First-principles data

Formula & Functional & Remark & Lowest phonon frequency ω_min (imaginary shown as negative) [cm⁻¹] \\
\hline
3R-AgNiO2 & r²SCAN+U & has imaginary modes & -64 \\